{"compound": "SnGePb5Si", "space_group": "#16", "method": "r2SCAN meta-GGA", "mean distance from Pb to its 4 nearest neighbours [Å]": 2.869}
{"compound": "Cd2Pb2PAs3", "space_group": "C2", "method": "r2SCAN meta-GGA", "mean distance from Pb to its 4 nearest neighbours [Å]": 2.699}
{"compound": "CaTiPbO5", "space_group": "#2", "method": "DFT (PBEsol)", "mean distance from Pb to its 4 nearest neighbours [Å]": 2.110}